Computed values

According to ωB97X-D3(BJ), gaseous AlMe2(PH3)⁻ (singlet, anion of: dimethyl(phosphine)aluminium) has a Hirshfeld partial charge on aluminum of -0.19 e, a Hirshfeld charge q(CH3) of each methyl ligand of -0.38 e and a Hirshfeld (stockholder) charge on the phosphane ligand of -0.05 e.
At the ωB97X-D3(BJ) level, gaseous AlCl(OtBu)⁻ (singlet, anion of: (tert-butoxo)chloroaluminium) shows a Hirshfeld partial charge on aluminum of -0.11 e, a Hirshfeld partial charge on chlorine of -0.43 e and an OtBu Hirshfeld charge of -0.46 e.
According to ωB97X-D3(BJ), gaseous AlCl(NHtBu) (name: (tert-butylamido)chloroaluminium) has a Hirshfeld partial charge on aluminum of 0.38 e, a Hirshfeld partial charge on chlorine of -0.24 e, a Hirshfeld charge on the tert-butylamido ligand of -0.14 e, an unpaired spin population on aluminum from Hirshfeld analysis of 0.80, an unpaired spin population on chlorine from Hirshfeld analysis of 0.09 and a Hirshfeld spin population on the tert-butylamido ligand of 0.11.
According to ωB97X-D3(BJ), gaseous AlBrI⁺ (singlet, cation of: bromoiodoaluminium) has a Hirshfeld partial charge on aluminum of 0.75 e, a Hirshfeld partial charge on bromine of 0.07 e and a Hirshfeld partial charge on iodine of 0.19 e.
At the ωB97X-D3(BJ) level, gaseous AlMe2(CH2Ph)⁻ (doublet, anion of: (benzyl)dimethylaluminium) shows a Hirshfeld partial charge on aluminum of 0.10 e, a Hirshfeld charge q(CH3) of each methyl ligand of -0.33 e, a Hirshfeld charge on the benzyl ligand of -0.44 e, an unpaired spin population on aluminum from Hirshfeld analysis of 0.74, a Hirshfeld spin population of each methyl group bound to the central atom of 0.08 and a Hirshfeld spin population on the benzyl ligand of 0.10.
At the ωB97X-D3(BJ) level, gaseous Al(CF3)3⁺ (doublet, in loosely held pieces, cation of: tris(trifluoromethyl)aluminium) shows a Hirshfeld partial charge on aluminum of 0.53 e and an unpaired spin population on aluminum from Hirshfeld analysis of 0.01.
At the ωB97X-D3(BJ) level, gaseous AlH2(nPr)⁻ (doublet, anion of: dihydrido(propyl)aluminium) shows a Hirshfeld partial charge on aluminum of -0.11 e, a net Hirshfeld charge on each monatomic H ligand of the central Al of -0.25 e, a Hirshfeld charge on the propyl ligand of -0.40 e, an unpaired spin population on aluminum from Hirshfeld analysis of 0.81, an unpaired spin population on each terminal H of the central Al from Hirshfeld analysis of 0.04 and a Hirshfeld spin population on the propyl ligand of 0.10.
According to ωB97X-D3(BJ), gaseous Al(vinyl)Cl (name: chloro(vinyl)aluminium) has a Hirshfeld partial charge on aluminum of 0.40 e, a Hirshfeld group charge q(CH=CH₂) of -0.17 e, a Hirshfeld partial charge on chlorine of -0.23 e, an unpaired spin population on aluminum from Hirshfeld analysis of 0.79, a sum of Hirshfeld atomic spin populations over the vinyl ligand of 0.13 and an unpaired spin population on chlorine from Hirshfeld analysis of 0.08.
At the ωB97X-D3(BJ) level, gaseous AlI3 (name: aluminium triiodide) shows a Hirshfeld partial charge on aluminum of 0.35 e and a Hirshfeld (stockholder) charge of each I atom of -0.12 e.